First-principles data

r2SCAN predicts that a Ga atom (neighbours O at 1.82, 1.86 and 1.90 Å; nearest metal In at 3.02 Å; 1.74 Å from the defect) with the most spin in its sphere at an O vacancy (charge +1; the missing O was bonded to 1 In, 1 Ga and 1 Zn; nearest metals Ga at 1.7 Å, In at 2.1 Å, Zn at 2.4 Å, In at 3.5 Å and In at 3.5 Å) in amorphous In-Ga-Zn oxide (In:Ga:Zn = 1:1:4) (remark: not checked against measurements; a learned potential made the glass; it may ionize in a larger cell; this method's Ga and In couplings were 30 to 70% too small in two measured radicals; the isotropic part lacks core polarization; this form is never the stable one in HSE06) has an isotropic hyperfine coupling a_iso of gallium-69 of 1690 MHz, a ⁶⁹Ga principal HFCC (smallest in magnitude) of 1633 MHz, an intermediate-magnitude principal value of the ⁶⁹Ga hyperfine tensor of 1640 MHz and a largest-magnitude principal value of the ⁶⁹Ga hyperfine tensor of 1797 MHz. r2SCAN+rVV10 predicts that one Fe atom on suspended single-layer h-BN with a 21.8° tilt GB made of 5-7 rings, N-N bonded (where it lands from above) has a QB(Fe) of 0.10 e, a local magnetic moment on the Fe atom from Hirshfeld partitioning of 3.88 μ_B, a net magnetic moment (spin) of 4 μ_B and a shortest Fe–N interatomic distance of 2.30 angstrom. ωB97M-V without VV10//ωB97X-D3(BJ) predicts that gaseous WCl5(NEtMe) (name: pentachloro(ethylmethylamido)tungsten) has a net dipole moment of 5.87 D. HSE06 predicts that F on O's site in amorphous In-Zn oxide (In:Zn = 1:5) (at an O site originally bonded to Zn at 2.02 Å, Zn at 2.04 Å, Zn at 2.05 Å, In at 2.30 Å) (remark: a learned potential made the glass; not checked against measurements; one site in one model; the ion has left its site, so it's more like an interstitial near a neutral vacancy) has a (+/-) defect level below the bottom of the conduction band of -0.72 eV. PBEsol on HSE06 geometries predicts that Zn_Si–Al_Si in diamond cubic silicon in Fd-3m, no. 227 (charge 0, spin 1/2, about Cs symmetry, nucleus: Si with 3 Si at 2.32 to 2.37 Å and 1 Zn at 2.39 Å, with the most spin, mean of 2 alike) (remark: the cell is far too small for this state; the isotropic part lacks core polarization) has an isotropic hyperfine constant a(²⁹Si) of -23.3 MHz and a b(²⁹Si) (A∥ = a + 2b) of -10.5 MHz. harmonic transition-state theory on optB88-vdW//rev-vdW-DF2 gives surface decomposition of Ru(CH2CHCH)* to Ru* + CH2CHCH* over Ru(0001) (remark: the same calculation in rev-vdW-DF2 missed its lab check on barriers) a log10 of the forward rate coefficient in s⁻¹ at 200 °C of 10.0, a log10 of the forward rate coefficient in s⁻¹ at 300 °C of 10.6, a log10 of the forward rate coefficient in s⁻¹ at 400 °C of 10.9 and a base-10 logarithm of the per-site reverse rate constant in s⁻¹ at 300 °C and unit coverages of 9.7. r2SCAN gives Ge_i in amorphous Ti42C17N41 (relaxed from the largest voids, mean over sites) (remark: not checked against measurements; a learned potential made the glass) an incorporation energy with respect to bulk Ge of 1.35 eV. r2SCAN+rVV10 gives the reaction Mo(CO)5* + H2 → Mo(CO)4(H2)* + CO on a-Ta2O5 slab with 4.7 OH per nm² following Mo(CO)6 → Mo(CO)5(ads) + CO(g) (1.27 nm² cell) (remark: one patch of a glass that a learned potential made; the reference surface relaxed to a lower form; the slab has a lower form) a Mo–H bond length of the newly formed bond in the product of 2.08 angstrom. r2SCAN gives an In atom (bonded to 5 O; to 6 O without the defect; 2.55 Å from the defect) at an O vacancy holding one H (charge -1; as H on metal; the missing O was bonded to 2 In, 1 Ga and 1 Zn; nearest metals Zn at 1.8 Å, Ga at 1.9 Å, In at 2.0 Å, In at 2.6 Å and In at 3.8 Å) in low-density a-InGaZnO4 model with ρ = 5.24 g·cm⁻³ (remark: not checked against measurements; a learned potential made the glass; it may ionize in a larger cell; metals trap two of the electrons, and in HSE06 such forms are almost never as stable as charge +1; without the cell's charged background, about 0.2 eV higher per unit of positive charge; with the core hole its sign may differ) an initial-state In 1s binding energy relative to the average for indium in the defect-free film of 0.43 eV and an In 1s binding energy shift without final-state effects, relative to the same atom in the absence of the defect of 0.01 eV. HSE06 ΔSCF on r2SCAN+rVV10 geometries predicts that an N atom (in C10H31N5Ta; bonded to 2 C and Ta; one of 4 alike) of reacted Ta(NMe2)5 (turned into C10H31N5Ta (with H from the slab, on O)) on amorphous SiO2 with 4.1 OH groups/nm² (coverage 0.69 per nm²) (remark: not checked against measurements; one small patch, and a learned potential made the glass; the surface is metastable, as it has a lower form; other products may be lower) has a core-level N 1s binding-energy shift (relative to N bonded to 2 C and Ta in gaseous Ta(NMe2)5, the mean over its unlike such atoms) of -0.14 eV. rev-vdW-DF2//r2SCAN+rVV10 predicts that the etch step (*Si)SiCl3 → *SiCl + SiCl2(g) (SiCl2 leaving; once the site has reacted with 2 Cl2) on Si0.5Ge0.5(100)-(2×1) surface, each dimer atom capped by one Cl (1.22 nm² cell) (remark: r2SCAN+rVV10 missed its lab check on barriers; includes the strain of a crowded layer; one random arrangement of the alloy) has a barrier height of 0.66 eV and a reverse activation energy from the adsorbed products of 0.23 eV. transition-state theory on optB88-vdW//r2SCAN+rVV10 gives the reaction GeH4 → GeH3* + H* (with the H going to the surface's O) on amorphous Al2O3 with 7.2 OH/nm² (1.11 nm² cell, gas at 10 Pa) (remark: r2SCAN+rVV10 missed its lab check on sticking probabilities; includes a surface proton's move; one patch of a glass that a learned potential made; the product can fall back, so it assumes a further step that takes 1 s; the slab has a lower form; with estimated vibrations) a log10(net TOF / s⁻¹) at 150 °C, without competing reactions of -13.3, a log10(net TOF / s⁻¹) at 250 °C, without competing reactions of -13.0, a log10(net TOF / s⁻¹) at 350 °C, without competing reactions of -12.8 and a log10(net TOF / s⁻¹) at 450 °C, without competing reactions of -12.6.